DFT results

crystal; case; theory; remark; initial-state Bader charge of Mo (no core hole) [e]; Bader charge on core-ionised Mo, counting the hole's positive charge [e]
adsorbate-free Mo(110); "surface Mo atom (bonded to 10 Mo, and to Cl of the adsorbate; 0.1 Å above the adsorbate-free surface's top heavy atom) beside intact adsorbed HCl, surface concentration Γ = 0.89 nm⁻²"; r2SCAN on r2SCAN+rVV10 geometries; at best metastable, as a reacted form is lower; 0.07; -0.35